crystal & system & theory & remark & q(E$_{F}$ = E$_{VBM}$), In$_{0.5}$Ga$_{0.5}$As [e] & stable defect charge state at E$_{F}$ = E$_{C}$ of In$_{0.5}$Ga$_{0.5}$As [e] \\
\hline
Ga replacing As near the interface between pseudomorphic In$_{0.5}$Ga$_{0.5}$As and the InP(001) substrate & 1.0 Å into the In0.5Ga0.5As from interface 1, at a site bonded to 1 Ga + 3 In & DFT-HSE06 & one site in one model; shallow levels aren't counted & 0.00 & -1 \\